Computed values

Crystal; Symmetry; System; Theory; Remark; Result
monoclinic Zr3MoHf2Ta2C4N4; C2/m, No. 12; -; DFT-PBEsol; -; E_form -1.20 eV per atom
tetragonal Sc4SiS3; I4/mmm, No. 139; tellurium replacing sulfur (site 1 of 2), 1 in 12; DFT-PBEsol; -; substitution energy 2.25 eV
La3B2N4; -; (100) film, about 7 Å thick; DFT-PBEsol; -; vacuum work function 2.75 eV
tetragonal Mg2Rh5ZnB2; P4/mbm, No. 127; silver replacing magnesium, 1 in 8; DFT-r2SCAN; -; substitution energy 1.90 eV
hexagonal Ni2Mo3O8; P63mc, No. 186; hydrogen replacing oxygen (next to 2 Mo and 2 Ni), 1 in 16; DFT-r2SCAN; -; net μ_spin per cell 7 μ_B
tetragonal Ti2Ni2AlBi; I-42d, No. 122; (110) surface, 10.3 Å film; SOGGA; -; vacuum work function 4.02 eV
tetragonal MgIr4; I4/m, No. 87; -; HSEsol; -; computed E_gap 0.00 eV
monoclinic Cd5S3Se2; C2, No. 5; neutral sulfur self-interstitial, 30-atom cell, from the pure elements; DFT (LDA); doubtful: it includes the strain energy of another functional's geometry; formation enthalpy 1.10 eV